Simulation summary

Zr₉Mg₃C₂N₁₀ (Cmmm, orthorhombic) by r2SCAN, for the best-conducting or the mean polarisation (remark: above a zero of ε1 at 2.00 eV that is too damped to count) -> first plasmon energy E_p (best-conducting or mean polarisation) 14.22 eV
NiAl3 (Pnma) by r2SCAN, for the best-conducting or the mean polarisation (remark: above a zero of ε1 at 1.12 eV that is too damped to count) -> first plasmon energy E_p (best-conducting or mean polarisation) 17.53 eV
MgZrTi2N4 (P4/mmm) by r2SCAN, for the best-conducting or the mean polarisation -> first plasmon energy E_p (best-conducting or mean polarisation) 1.85 eV
Cu2In6O5Br5 (Pmmn) by r2SCAN, for the best-conducting or the mean polarisation -> first plasmon energy E_p (best-conducting or mean polarisation) 1.65 eV
manganese ditelluride (MnTe₂) (P-3m1, trigonal) by r2SCAN, for the best-conducting or the mean polarisation (remark: above a zero of ε1 at 1.18 eV that is too damped to count) -> first plasmon energy E_p (best-conducting or mean polarisation) 17.23 eV
WAl4 (Cm) by r2SCAN, for the best-conducting or the mean polarisation (remark: above a zero of ε1 at 0.56 eV that is too damped to count) -> first plasmon energy E_p (best-conducting or mean polarisation) 18.62 eV
Sn₄InSb₇ (P2₁/m, monoclinic) by r2SCAN+rVV10, for the best-conducting or the mean polarisation (remark: above a zero of ε1 at 0.45 eV that is too damped to count) -> first plasmon energy E_p (best-conducting or mean polarisation) 14.60 eV
Zr₇B₂N₆ (P-3m1, trigonal) by r2SCAN, for the best-conducting or the mean polarisation (remark: above a zero of ε1 at 2.89 eV that is too damped to count) -> first plasmon energy E_p (best-conducting or mean polarisation) 15.66 eV